EuCu2Si2 (I4/mmm) | PBEsol+SOC | DOS within ~0.2 eV of EF 1.259 states/eV per atom | largest atomic spin magnetic moment 6.333 μB | magnitude of the largest atomic orbital magnetic moment 0.574 μB